First-principles data

The (100) surface of Ir2CoZn (I-4m2) (9.2 Å film) was studied in DFT-r2SCAN (remark: doubtful), where its density of states within about 0.2 eV of the Fermi level equals 0.770 states/eV per atom and its spin polarisation near the Fermi level equals -16.28 %.
the Ag$_8$As (100) surface (I4/mmm) (slab thickness = 4.3 Å) was studied in r2SCAN+SOC (remark: doubtful), where its density of states within about 0.2 eV of the Fermi level equals 0.405 states/eV per atom.
Within HSE03, the (11-20) surface of Ti4AuInC2 (P-6m2) (7.7 Å film) is found to have a density of states within about 0.2 eV of the Fermi level of 0.540 states/eV per atom.
Within DFT (LDA), CuPtTaZn (F$\bar{4}$3m) is found to have a density of states within about 0.2 eV of the Fermi level of 0.334 states/eV per atom and a mean Fermi velocity of 2.851 10⁵ m/s.
the Cr$_5$MnTa$_6$ (001) surface (Immm) (slab thickness = 19.4 Å) was studied in HISS, where its density of states within about 0.2 eV of the Fermi level equals 0.650 states/eV per atom.
A (101)-oriented film of CaCoSb$_2$ (about 8 Å thick, orientation given in the ordered crystal's axes, with phosphorus in place of the outermost antimony) was studied in DFT-PBEsol, where its density of states within about 0.2 eV of the Fermi level equals 0.543 states/eV per atom.
Within WC, the Au$_3$Cu (11$\bar{2}$0) surface (R$\bar{3}$m) (slab thickness = 8.5 Å) is found to have a density of states within about 0.2 eV of the Fermi level of 0.311 states/eV per atom.
Within optB86b-vdW, a (001)-oriented film of Cu$_2$NiTi (~10 Å slab cut parallel to the {001} planes of the tetragonal parent structure) is found to have a density of states within about 0.2 eV of the Fermi level of 0.676 states/eV per atom.
Cu$_8$Ge (I4/mmm) was studied in DFT-r2SCAN, where its density of states within about 0.2 eV of the Fermi level equals 0.274 states/eV per atom.
the CaPdY$_2$ (110) surface (P4/mmm) (slab thickness = 10.0 Å) was studied in DFT-HSE06 (remark: doubtful), where its density of states within about 0.2 eV of the Fermi level equals 0.730 states/eV per atom.
the Cd$_2$Sr (110) surface (Imma) (slab thickness = 4.3 Å) was studied in r2SCAN+D3(BJ)-ATM (remark: doubtful), where its density of states within about 0.2 eV of the Fermi level equals 0.465 states/eV per atom.
Within HSE12s, the Nb$_6$Ti$_2$Zr (010) surface (C2/m) (slab thickness = 4.6 Å) (remark: doubtful) is found to have a density of states within about 0.2 eV of the Fermi level of 1.040 states/eV per atom.
The (001) surface of Y2InN (Cmcm) (12.0 Å film) was studied in DFT-r2SCAN, where its density of states within about 0.2 eV of the Fermi level equals 0.575 states/eV per atom.
the Al$_3$CoSn$_2$Zr$_3$ (10$\bar{1}$0) surface (P$\bar{6}$2m) (slab thickness = 18.1 Å) was studied in HSEsol, where its density of states within about 0.2 eV of the Fermi level equals 0.291 states/eV per atom, its spin polarisation near the Fermi level equals 9.46 % and its largest spin moment on one atom equals 1.432 μB.
the S$_2$Se$_2$V$_5$ (001) surface (C2/m) (slab thickness = 6.4 Å) was studied in DFT-r2SCAN (remark: doubtful), where its density of states within about 0.2 eV of the Fermi level equals 0.450 states/eV per atom, its spin polarisation near the Fermi level equals 58.50 % and its largest spin moment on one atom equals 1.747 μB.
the HfPtSi (010) surface (P2$_1$/m) (slab thickness = 7.8 Å) was studied in rev-vdW-DF2, where its density of states within about 0.2 eV of the Fermi level equals 0.595 states/eV per atom.
A (010)-oriented film of Ag$_2$In$_5$Sr (about 12 Å thick, orientation given in the ordered crystal's axes, with lead in place of the outermost indium) was studied in N12, where its density of states within about 0.2 eV of the Fermi level equals 0.447 states/eV per atom.
the NbO$_8$TiW$_2$ (010) surface (Cmm2) (slab thickness = 10.3 Å) was studied in DFT (LDA), where its density of states within about 0.2 eV of the Fermi level equals 0.419 states/eV per atom.
Within DFT-HSE06, the (001) surface of YRuO4 (P21/c) (10.8 Å film) is found to have a density of states within about 0.2 eV of the Fermi level of 0.186 states/eV per atom.
Within DFT-r2SCAN, the In$_5$S$_7$ (110) surface (C2/m) (slab thickness = 3.6 Å) is found to have a density of states within about 0.2 eV of the Fermi level of 0.402 states/eV per atom.
the Ba$_2$GeNi (11$\bar{2}$0) surface (R3m) (slab thickness = 8.5 Å) was studied in DFT-PBEsol, where its density of states within about 0.2 eV of the Fermi level equals 1.050 states/eV per atom.
Within HSE12s, AgAu$_2$CaZn$_2$ (P$\bar{3}$m1) is found to have a density of states within about 0.2 eV of the Fermi level of 0.321 states/eV per atom.
Within DFT-HSE06, the BiRuSc$_2$ (110) surface (P4/mmm) (slab thickness = 4.6 Å) is found to have a density of states within about 0.2 eV of the Fermi level of 0.548 states/eV per atom.
the As$_2$CaY$_2$ (100) surface (P4/mbm) (slab thickness = 7.8 Å) was studied in optB88-vdW, where its density of states within about 0.2 eV of the Fermi level equals 0.495 states/eV per atom.